1. Ba2Rh in P42/mnm, (100) surface, 10.7 Å film: DFT-PBEsol E<sub>vac</sub> − E<sub>F</sub> 2.15 eV
2. ThAsS in P4/nmm, (101) facet, 3.6 Å thin film: DFT-r2SCAN E<sub>vac</sub> − E<sub>F</sub> 3.69 eV